Simulation summary

| Compound | System | Theory | Remark | Result |
|---|---|---|---|---|
| clean copper (111) surface | reaction [C2H3O2]* + AlMe2(OiPr) → Me* + [C2H3O2]AlMe(OiPr)* (AlMe2(OiPr) = isopropoxodimethylaluminium) at a full inhibitor layer of acetic acid (bound by AcOH → C2H3O2* + ½ H2; 6.7 per nm²), cell footprint 1.48 nm², gas pressure set to 10 Pa | transition-state theory on optB88-vdW//r2SCAN+rVV10 | not checked against measurements; a chelated product may be lower; from a constrained structure, not a true saddle; with estimated vibrations | log10 of the reverse rate constant in s⁻¹ at 250 °C -5.6 |
| a-In-Zn-O (cation ratio In:Zn = 1:1) | O atom (bonded to 1 In and 3 Zn at 1.89 to 2.26 Å), no defects, quench #4 | r2SCAN | such values missed their lab check; a learned potential made the glass | ¹⁷O NMR quadrupolar coupling parameter C_Q -2.23 MHz; asymmetry parameter of the nuclear quadrupole interaction 0.87 |
| W_2 cluster on monolayer MoTe2 | most stable configuration found, no reaction with the surface | rev-vdW-DF2 | the same calculation in r2SCAN+rVV10 missed its lab check; rests on an intact structure that is metastable against reacting with the surface | formation energy per atom with respect to bulk metal 5.13 eV; Eb = (E_slab + n E_atom − E_cluster/slab)/n 3.60 eV |
| gas-phase reaction Al(OiPr)3 → Al(OH)(OiPr)2 + propene | - | transition-state theory on ωB97M(2)//PBE0-D3(BJ) | not checked against measurements | log10[k∞(200 °C)/s⁻¹] -14.6; log10[k∞(300 °C)/s⁻¹] -9.5; log10[k∞(400 °C)/s⁻¹] -5.9 |
| non-crystalline SiO2 with 4.1 surface OH groups per square nanometer | RuO4 adsorbed on a full inhibitor layer of trimethoxy(propyl)silane (bound by Si(nPr)(OMe)3 + H* → SiC5H13O2* + CH4O; 2.8 per nm²), 1.45 nm² surface unit cell | r2SCAN+rVV10 | not checked against measurements; one patch of a glass that a learned potential made; the slab has a lower form | energy change on adsorption of the intact molecule (negative if bound) -0.38 eV |
| initially clean NiSi(010) (Pnma setting, b the shortest axis) after adsorption of 14.2 F/nm² | surface unit cell of 1.13 nm² | r2SCAN+rVV10 | a rebuilt layer, which a real surface needn't reach; from a provisional projection; the starting surface has a lower form | average ICOHP of the intact Si–Ni back bonds before surface modification (lifted surface Si bonded to 3 added F) -1.19 eV; bond-averaged ICOHP after modification between a lifted surface Si bound to 3 added F and the Ni neighbours to which it is still back-bonded -3.44 eV |
| gas-phase reaction Ru(MeCp)(dmpd) → Ru(MeCp) + dmpd | dmpd: 2,4-dimethylpentadienyl | a collision-limit estimate on ωB97M-V//PBE0-D3(BJ) | not checked against measurements; unsure, as CCSD(T) disagrees | upper bound on log10(k∞/s⁻¹) at 200 °C -34.0; upper bound on log10(k∞/s⁻¹) at 300 °C -24.3; upper bound on log10(k∞/s⁻¹) at 400 °C -17.5 |
| thermal ALD, film: WSi2, starting surface: tetragonal WSi2(112), Si-terminated, pulse sequence: W(CH3)6, SiH2I2 | doses: 10 Pa for 2 s then 100 Pa for 10 s, with 5 s purges | a mean-field microkinetic model on r2SCAN+rVV10//rev-vdW-DF2 (worse than guessing on published processes) | this model missed its lab check; growth from the precursor alone may be false; the model has no sink for the precursor's carbon, so any that stays limits growth; some by-products' volatility is assumed; saturation is unsure, as dense layers rebuild the surface; unlimited, CVD-like growth from an endless supply of gas, off the film's composition, with solid C favoured; the precursor alone deposits more if its residues can form a compound; not yet steady | net Si atom uptake per ALD cycle at 300 °C 0.036 atoms/nm²; net W atom uptake per ALD cycle at 300 °C 0.30 atoms/nm² |
| gas-phase reaction CH3NHCN → CH2NCN + H2 | - | transition-state theory on ωB97M-V//PBE0-D3(BJ) with Lindemann falloff | this method missed its lab check on main-group rates | log10 k(T, p) in s⁻¹ for T = 300 °C, p = 100 Pa, bath gas N2 -23.5 |
| the gas-phase ion-pair formation e⁻ + Co(MeCp)(CO)2 → Co(CO)2⁺ + MeCp⁻ + e⁻ | - | B2GP-PLYP-D3(BJ)//ωB97X-D3(BJ) | not checked against measurements | Eth (thermochemical, 0 K) 9.95 eV |
| gaseous P(SiH3)3 | name: tris(silyl)phosphine | CCSD(T)//ωB97X-D3(BJ) | not checked against measurements | VIE 9.49 eV; adiabatic ionization energy (AIE) 8.24 eV |
| Cl on Ti sites of the (011) twin boundary in the C54 polymorph of TiSi2 | coverage of 0.88 solute atoms per nm², with c the longest axis and a the shortest | PBEsol | not checked against measurements | E_seg (best site, relative to the matching site in bulk TiSi2, negative if bound) -1.24 eV |